Computed values

Formula  Space group  Case  Method  Remark  Result
intermetallic Pt₆AuSn  P4/mmm  neutral B at an interstitial site (Bᵢ), 32-atom cell, μi = μi(pure element)  MS1  doubtful: it includes the strain energy of another functional's geometry  formation energy -0.78 eV
intermetallic LaTi₂Ga₄ (100)  I4/mmm  3.4 Å slab  DFT (r2SCAN)  -  average nearest-neighbor distance ⟨dNN⟩ 2.620 Å; separation of the film's two opposite outermost atomic planes 2.601 Å; shortest nearest-neighbor distance 2.321 Å